First-principles data

At the r2SCAN+rVV10 level, the (001) surface of AsS2 (C2/m) shows a γ_surf of 0.19 J/m^2. According to DFT (r2SCAN), Ru2Pt3 (R-3m) has a modulus of rigidity (G) of 106 GPa and a Young's modulus of elasticity of 284 GPa. At the DFT (r2SCAN) level, Lu3Ir3Ga8 (Immm) shows a net magnetic moment μ of 0.00 μB/atom. At the DFT (r2SCAN) level, LaMo6S8 (R-3) shows a net magnetic moment μ of 0.00 μB/atom. At the r2SCAN+rVV10 level, a Ba5In4S7Te4(010) slab (No. 44) shows a semilocal EA of 3.81 eV and an E_vac − E_VBM (semilocal DFT) of 5.47 eV. According to DFT (r2SCAN), In3Ti4 (No. 176) has a formation energy from the elements of -0.16 eV per atom. According to DFT (r2SCAN), LaO4Y (No. 8) has a static dielectric constant of 14.2. According to DFT-PBEsol, C2Hf3O (No. 12) has a ρ of 13.19 g/cc, a ΔE vs. competing phases of 22 meV atom⁻¹ and a D(EF) of 0.25 per eV per atom. At the r2SCAN+rVV10 level, a SbScSe3(0001) slab (No. 160) (remark: may be polar) shows a γ_surf of 0.24 J/m^2. At the DFT (r2SCAN) level, an Au2Ge(110) slab (No. 60) shows a γ_surf of 0.48 J/m^2. At the DFT-PBEsol level, Bi16Mg7O48Tl (No. 69) shows a net magnetic moment μ of 0.00 μB/atom. At the r2SCAN+rVV10 level, Zr2TiN2 (C2/m) shows a compression modulus of 207 GPa.